Computed values

one-shot HSE06 on r2SCAN+rVV10 orbitals and geometries run on polar o-phase (Pca21) ZrO₂ (010) film with 6 layers of metal ions and vacuum on both sides, c as the polar axis, uptake of 1 HF per surface in a 27 Å² cell (remark: this method missed its lab check; sensitive to the arrangement of H; the k-mesh can miss a band edge) finished: ionisation energy (from the bulk band edge, mean of both faces) = 8.95 eV
r2SCAN+rVV10 run on polar o-phase (Pca21) Hf₀.₅Zr₀.₅O₂ (110) film with 8 layers of metal ions and vacuum on both sides, alternating hafnium and zirconium planes, polar along c, 2 by 1 cell, both faces bare (remark: the same calculation in HSE06 missed its lab check; the k-mesh can miss a band edge) finished: ionisation energy (from the bulk band edge, mean of both faces) = 6.16 eV
r2SCAN+rVV10 run on polar o-phase (Pca21) HfO₂ (101) film with 8 layers of metal ions and vacuum on both sides, spontaneous polarization along c, positive termination gains 1 F⁻ and negative termination has 1 O swapped for F, both per 36 Å² (remark: not checked against measurements; the k-mesh can miss a band edge) finished: ionisation energy (polarization's positive face) = 6.89 eV, ionisation energy (polarization's negative face) = 7.50 eV, electron affinity (polarization's positive face) = 2.50 eV, electron affinity (polarization's negative face) = 3.11 eV, calculated band gap (counting any surface states) = 4.39 eV